Crystal; Symmetry; System; Theory; Remark; Result
MoSe4W; R3m; neutral selenium on the molybdenum site (Se_{Mo}), 24-atom cell; r2SCAN+rVV10; doubtful: the moment doesn't fit the electron count, so bands are partly filled on this k-mesh; "total spin moment ms of the cell 0.625 Bohr magnetons; largest local magnetic moment (spin contribution) 0.360 Bohr magnetons"
K2O4Zn3; C2/c; neutral zinc vacancy defect (Vac_{Zn}) (site 1 of 2), 36-atom cell; r2SCAN; -; "total spin moment ms of the cell 1.983 Bohr magnetons; largest local magnetic moment (spin contribution) 0.202 Bohr magnetons"
KH3Cu2P2O8F2; C2/m; neutral H vacancy (2-fold site), 36-atom cell; r2SCAN; -; "total spin moment ms of the cell 5 Bohr magnetons; largest local magnetic moment (spin contribution) 0.839 Bohr magnetons"
MgZnSe2; P1; Ga substituting for Zn (site 2 of 3), 1 in 6; PBEsol; doubtful; "total spin moment ms of the cell 0.333 Bohr magnetons; largest local magnetic moment (spin contribution) 0.079 Bohr magnetons"
Al2N6Sc3Y; P2/m; neutral scandium vacancy defect (Vac_{Sc}) (site 2 of 2), 24-atom cell; MS1; doubtful: the moment doesn't fit the electron count, so bands are partly filled on this k-mesh; "total spin moment ms of the cell 2.319 Bohr magnetons; largest local magnetic moment (spin contribution) 0.280 Bohr magnetons"
Ag2MgS4Si; I-42m; neutral magnesium on the silicon site (Mg_{Si}), 32-atom cell; r2SCAN+D4; doubtful: the moment doesn't fit the electron count, so bands are partly filled on this k-mesh; "total spin moment ms of the cell 1.559 Bohr magnetons; largest local magnetic moment (spin contribution) 0.100 Bohr magnetons"
B1 potassium hydride; -; neutral hydrogen vacancy defect (Vac_{H}), 32-atom cell; LDA; -; "total spin moment ms of the cell 1 Bohr magnetons; largest local magnetic moment (spin contribution) 0.009 Bohr magnetons"
Hf2O9Pb3Sn; P3m1; nitrogen dopant on an oxygen site (N_{O}) (site 2 of 3), 1 in 18; LAK; -; "total spin moment ms of the cell 1 Bohr magnetons; largest local magnetic moment (spin contribution) 0.551 Bohr magnetons"
palmierite-type Ba3Nb2O8; R-3m; selenium dopant on a niobium site (Se_{Nb}), 1 in 4; HSE06; doubtful; total spin moment ms of the cell 1 Bohr magnetons
Ca3I16Mn6S2; Cm; middle pair; BEEF-vdW; -; "total spin moment ms of the cell 28 Bohr magnetons; largest local magnetic moment (spin contribution) 4.375 Bohr magnetons"
Ga2N8Si3Zn3; Cmm2; antimony dopant on a zinc site (Sb_{Zn}) (4-fold site), 1 in 6; OFR2; doubtful: the moment doesn't fit the electron count, so bands are partly filled on this k-mesh; "total spin moment ms of the cell 0.851 Bohr magnetons; largest local magnetic moment (spin contribution) 0.210 Bohr magnetons"
HfSiC2; P63mc; Sb substituting for Si (site 2 of 2), 1 in 12; r2SCAN; -; "total spin moment ms of the cell 1 Bohr magnetons; largest local magnetic moment (spin contribution) 0.097 Bohr magnetons"
Cs3H2F; P-3m1; neutral Cs vacancy (next to 6 H), 24-atom cell; MN15-L; -; "total spin moment ms of the cell 1 Bohr magnetons; largest local magnetic moment (spin contribution) 0.079 Bohr magnetons"
As2BK3; C2/c; sulfur dopant on an arsenic site (S_{As}), 1 in 8; LC-ωPBE; -; "total spin moment ms of the cell 1 Bohr magnetons; largest local magnetic moment (spin contribution) 0.232 Bohr magnetons"
Mo2S2SeTe; P-6m2; iodine dopant on a selenium site (I_{Se}), 1 in 6; LDA; doubtful: the moment doesn't fit the electron count, so bands are partly filled on this k-mesh; "total spin moment ms of the cell 0.602 Bohr magnetons; largest local magnetic moment (spin contribution) 0.151 Bohr magnetons"
Cs7F15Fe4; P2_1/c; aluminum dopant on an iron site (Al_{Fe}) (site 1 of 2), 1 in 8; PBEsol; -; "total spin moment ms of the cell 27 Bohr magnetons; largest local magnetic moment (spin contribution) 3.429 Bohr magnetons"